amorphous indium gallium zinc oxide with an atomic ratio of In:Ga:Zn = 3:1:1, In atom (bonded to 6 O; 3.97 Å from the defect) at an O vacancy holding one H (charge -1; as H on metal; the missing O was bonded to 3 In; nearest metals In at 1.8 Å, In at 2.0 Å, In at 2.5 Å, Zn at 2.6 Å and In at 3.6 Å) | LAK on r2SCAN geometries (remark: such values missed their lab check, which had only other elements; a learned potential made the glass; metals trap two of the electrons, and in HSE06 such forms are almost never as stable as charge +1) | quadrupole coupling C_Q of ¹¹⁵In: -172 MHz
a-InGaZnO<sub>4</sub> at a low density of 5.53 g/cm³, In atom (bonded to 6 O; 3.07 Å from the defect) at interstitial H (charge +1; as a hydroxyl; nearest metals In at 2.6 Å, Zn at 2.7 Å, In at 2.8 Å, Ga at 3.0 Å and In at 3.1 Å) | LAK on r2SCAN geometries (remark: such values missed their lab check, which had only other elements; a learned potential made the glass) | quadrupole coupling C_Q of ¹¹⁵In: -150 MHz
amorphous indium gallium zinc oxide with an atomic ratio of In:Ga:Zn = 4:1:1, In atom (bonded to 6 O at 2.06 to 2.42 Å), defect-free, quenched sample 4 | DFT-r2SCAN (remark: such values missed their lab check, which had only other elements; a learned potential made the glass) | quadrupole coupling C_Q of ¹¹⁵In: -329 MHz | field-gradient asymmetry η: 0.72
amorphous In-Zn oxide (In:Zn = 1:1), In atom (bonded to 6 O; 3.59 Å from the defect) at an O vacancy holding two H (charge 0; as two H on metals; the missing O was bonded to 2 In and 1 Zn; nearest metals Zn at 1.9 Å, In at 2.0 Å, In at 2.1 Å, In at 3.1 Å and In at 3.4 Å) | LAK on r2SCAN geometries (remark: such values missed their lab check, which had only other elements; a learned potential made the glass; includes a lasting rearrangement of the glass) | quadrupole coupling C_Q of ¹¹⁵In: 220 MHz
a-In<sub>2</sub>O<sub>3</sub>, In atom (bonded to 6 O at 2.11 to 2.31 Å) (the 2nd highest in coupling of 3 such), defect-free, quenched sample 3 | r2SCAN with semicore states (remark: such values missed their lab check, which had only other elements; a learned potential made the glass; the sign means little, as η is near 1) | quadrupole coupling C_Q of ¹¹⁵In: 214 MHz
amorphous indium gallium zinc oxide with an atomic ratio of In:Ga:Zn = 5:1:3, In atom (bonded to 5 O; 2.96 Å from the defect) at an O vacancy (charge 0; the missing O was bonded to 1 Ga and 2 Zn; nearest metals Ga at 1.6 Å, Zn at 1.7 Å, Zn at 1.8 Å, In at 3.0 Å and Ga at 3.4 Å) | DFT-r2SCAN (remark: such values missed their lab check, which had only other elements; a learned potential made the glass) | quadrupole coupling C_Q of ¹¹⁵In: 302 MHz | field-gradient asymmetry η: 0.15
amorphous indium gallium zinc oxide with an atomic ratio of In:Ga:Zn = 5:1:6, In atom (bonded to 6 O; 3.20 Å from the defect) at interstitial H (charge +1; as a hydroxyl; nearest metals Zn at 2.3 Å, Zn at 2.5 Å, In at 2.5 Å, In at 2.7 Å and In at 2.9 Å) | LAK on r2SCAN geometries (remark: such values missed their lab check, which had only other elements; a learned potential made the glass) | quadrupole coupling C_Q of ¹¹⁵In: 242 MHz
amorphous ternary oxide containing indium and gallium in a mole ratio of 3 to 1, In atom (bonded to 6 O at 2.09 to 2.55 Å), defect-free, quenched sample 1 | LAK on r2SCAN geometries (remark: such values missed their lab check, which had only other elements; a learned potential made the glass) | quadrupole coupling C_Q of ¹¹⁵In: 327 MHz
amorphous indium gallium zinc oxide with an atomic ratio of In:Ga:Zn = 1:1:4, In atom (neighbours O at 2.01, 2.08, 2.10 and 2.24 Å; nearest metal Zn at 3.12 Å; 2.66 Å from the defect) at an O vacancy (charge +2; the missing O was bonded to 1 In, 1 Ga and 2 Zn; nearest metals Ga at 2.0 Å, Zn at 2.1 Å, Zn at 2.6 Å, In at 2.7 Å and Zn at 3.2 Å) | LAK on r2SCAN geometries (remark: such values missed their lab check, which had only other elements; a learned potential made the glass; includes a lasting rearrangement of the glass; the sign means little, as η is near 1) | quadrupole coupling C_Q of ¹¹⁵In: -328 MHz | field-gradient asymmetry η: 0.97
amorphous indium gallium zinc oxide with an atomic ratio of In:Ga:Zn = 2:1:1, In atom (bonded to 5 O; 2.63 Å from the defect) at interstitial H (charge -1; as a hydroxyl; nearest metals In at 2.6 Å, In at 2.7 Å, Zn at 2.8 Å, Ga at 2.8 Å and Zn at 3.2 Å) | LAK on r2SCAN geometries (remark: such values missed their lab check, which had only other elements; a learned potential made the glass; it may ionize in a larger cell; metals trap two of the electrons, and in HSE06 such forms are almost never as stable as charge +1; the sign means little, as η is near 1) | quadrupole coupling C_Q of ¹¹⁵In: -171 MHz
amorphous ternary oxide containing indium and gallium in a mole ratio of 1 to 1, In atom (bonded to 5 O at 2.07 to 2.27 Å), defect-free, quenched sample 3 | LAK on r2SCAN geometries (remark: such values missed their lab check, which had only other elements; a learned potential made the glass) | quadrupole coupling C_Q of ¹¹⁵In: -150 MHz
amorphous indium gallium zinc oxide with an atomic ratio of In:Ga:Zn = 4:2:3, In atom (bonded to 6 O at 2.09 to 2.33 Å), defect-free, quenched sample 3 | r2SCAN with semicore states (remark: such values missed their lab check, which had only other elements; a learned potential made the glass) | quadrupole coupling C_Q of ¹¹⁵In: 246 MHz
amorphous indium gallium zinc oxide with an atomic ratio of In:Ga:Zn = 2:3:1, In atom (bonded to 5 O; 3.29 Å from the defect) at an O vacancy (charge +2; the missing O was bonded to 1 In, 1 Ga and 1 Zn; nearest metals In at 2.8 Å, Zn at 2.9 Å, Ga at 3.1 Å, In at 3.3 Å and Ga at 3.5 Å) | HSE06 on r2SCAN geometries (remark: such values missed their lab check, which had only other elements; a learned potential made the glass; includes a lasting rearrangement of the glass; the sign means little, as η is near 1) | quadrupole coupling C_Q of ¹¹⁵In: -171 MHz
amorphous indium gallium zinc oxide with an atomic ratio of In:Ga:Zn = 1:3:2, In atom (bonded to 5 O at 2.08 to 2.21 Å), defect-free, quenched sample 7 | LAK on r2SCAN geometries (remark: such values missed their lab check, which had only other elements; a learned potential made the glass) | quadrupole coupling C_Q of ¹¹⁵In: 253 MHz
amorphous In-Zn oxide (In:Zn = 5:1), In atom (bonded to 6 O; 3.85 Å from the defect) at an O vacancy (charge +2; the missing O was bonded to 3 In and 1 Zn; nearest metals Zn at 2.5 Å, In at 2.6 Å, In at 2.7 Å, In at 2.7 Å and In at 3.0 Å) | HSE06 on r2SCAN geometries (remark: such values missed their lab check, which had only other elements; a learned potential made the glass) | quadrupole coupling C_Q of ¹¹⁵In: 230 MHz
amorphous In-Zn oxide (In:Zn = 1:3), In atom (bonded to 6 O; 2.61 Å from the defect) at interstitial H (charge -1; as a hydroxyl; nearest metals Zn at 2.0 Å, Zn at 2.2 Å, Zn at 2.6 Å, In at 2.6 Å and Zn at 2.7 Å) | LAK on r2SCAN geometries (remark: such values missed their lab check, which had only other elements; a learned potential made the glass; it may ionize in a larger cell; metals trap two of the electrons, and in HSE06 such forms are almost never as stable as charge +1) | quadrupole coupling C_Q of ¹¹⁵In: 171 MHz